At the an independent-particle absorption spectrum (r2SCAN+rVV10, shifted to HSE06's gap) level, trigonal Ga$_2$SnS$_3$ [P3m1] shows a calculated height of the onset of absorption above the band gap of 0.76 eV, a birefringence at 589 nm of 0.164 and a refractive index at 589 nm of 2.79. According to an independent-particle absorption spectrum (r2SCAN+D4, shifted to HSE06's gap), tetragonal GeS$_2$ [P4$_2$/nmc] has a calculated height of the onset of absorption above the band gap of 0.35 eV, a birefringence at 589 nm of 0.005 and a refractive index at 589 nm of 2.52. Measurements on GeS2 (amorphous) find a refractive index of 2.1635 (at 532 nm). At the an independent-particle absorption spectrum (r2SCAN, shifted to HSE06's gap) level, trigonal KCu$_2$ScB$_2$S$_6$ [P-3] (gap: HSE06, wavelength: 589, thickness: 500) shows a calculated height of the onset of absorption above the band gap of 0.13 eV, a refractive index at 589 nm of 2.43 and a birefringence at 589 nm of 0.514. According to an independent-particle absorption spectrum (r2SCAN, shifted to G0W0's gap), DyWN3 [Pna21] (remark: 4f levels left out) has a calculated height of the onset of absorption above the band gap of 0.20 eV, a birefringence at 589 nm of 0.485 and a refractive index at 589 nm of 3.99. At the an independent-particle absorption spectrum (r2SCAN, shifted to G0W0's gap) level, orthorhombic Sn$_{16}$O$_{31}$ [Fmm2] (gap: G0W0, wavelength: 589, thickness: 500) shows a calculated height of the onset of absorption above the band gap of 0.23 eV, a refractive index at 589 nm of 2.28 and a birefringence at 589 nm of 0.233. At the an independent-particle absorption spectrum (r2SCAN, shifted to HSE06's gap) level, tetragonal LaYTi$_2$O$_5$S$_2$ [I4mm] (gap: HSE06, wavelength: 589, thickness: 500) shows a calculated height of the onset of absorption above the band gap of 0.86 eV, a refractive index at 589 nm of 2.52 and a birefringence at 589 nm of 0.027. According to an independent-particle absorption spectrum (r2SCAN+rVV10, shifted to G0W0's gap), perovskite SrHfS$_3$ (gap: G0W0, wavelength: 248, thickness: 500) has a calculated height of the onset of absorption above the band gap of 0.05 eV, a refractive index at 248 nm of 2.24 and a birefringence at 248 nm of 0.204. According to an independent-particle absorption spectrum (r2SCAN, shifted to HSE06's gap), trigonal Mg$_2$AsI$_6$Br [P-3] has a calculated height of the onset of absorption above the band gap of 0.09 eV, a birefringence at 589 nm of 0.160 and a refractive index at 589 nm of 2.02.